- cadmium orthogermanate [I4/mmm, no. 139], lattice parameters set to Pb₂GeO₄ values: vdW-DF-C09 mean density of states in a window of roughly ±0.2 eV centred on EF 0.154 states/eV per atom
- ZrNbP₂ [P6̄m2, no. 187], at p = 5 GPa: DFT (r2SCAN) calculated electronic band gap 0.00 eV
- BaMgSbH [P4/nmm]: DFT (PBEsol) softest optical mode frequency at q = 0 (negative if unstable) 65.72 cm^-1
- Cr₅Co [Cmmm, no. 65]: PBEsol+DMFT largest long-lived d-shell local moment in the paramagnetic state 0.851 μ_B, max. instantaneous d moment 2.056 μ_B, quasiparticle mass enhancement 2.024
- niobium monotelluride [P6₃/mmc, no. 194]: DFT (PBEsol) elastic stiffness constant C13 121.5 GPa, elastic stiffness constant C33 238.6 GPa, elastic stiffness constant C44 135.3 GPa, Voigt-Reuss-Hill Poisson ratio ν_VRH 0.276, polycrystalline longitudinal elastic wave velocity vl 5.027 km s⁻¹, polycrystalline transverse sound velocity 2.795 km s⁻¹
- Co₂Pd₃Ni₃ [Pm, no. 6]: PBEsol+DMFT calculated electronic band gap 0.00 eV
- Nb₄GaC₂As [P6̄m2, no. 187]: PET-OMAD-S (machine-learned potential) bulk elastic modulus 180 GPa
- Ca₅Ag₄Al [P4/mmm, no. 123]: PET-OMAD-S (machine-learned potential) elastic stiffness constant C44 27.11 GPa, Voigt-Reuss-Hill Poisson ratio ν_VRH 0.287, polycrystalline longitudinal elastic wave velocity vl 3.855 km s⁻¹, polycrystalline transverse sound velocity 2.108 km s⁻¹, Debye characteristic temperature from elastic data 241.7 K
- CoPdSi₂ [Pmc2₁, no. 26], lattice parameters set to PtPdSi₂ values: LAK mean density of states in a window of roughly ±0.2 eV centred on EF 0.321 states/eV per atom
- NbW₅Mo [Fmm2, no. 42]: optB88-vdW mean density of states in a window of roughly ±0.2 eV centred on EF 0.441 states/eV per atom
- CuMgSe2 [Cmc21]: DFT (r2SCAN) mean density of states in a window of roughly ±0.2 eV centred on EF 0.457 states/eV per atom
- GaAl₅P₄Sb₂ [Cm, no. 8]: PET-OMAD-S+D3(BJ) (machine-learned potential) mean atomic volume 22.3 Å³/atom
- LiLa2AgO2Te2 [P-4m2]: EV93 hole conductivity effective mass (directional harmonic mean) 0.478 m0
- diniobium carbide [P3̄m1, no. 164], +1% (112̄0) biaxial strain: hybrid DFT (HSE06) mean atomic volume 14.1 Å³/atom
- Ag₃CuS₂ [I4₁/a, no. 88]: AM05 (remark: doubtful: the result may have an error that comes from the set-up or the analysis) electron band mass 0.81 m0
- Hg₂BeTe₃ [P3̄m1, no. 164]: DFT (PBEsol) mean atomic volume 24.2 Å³/atom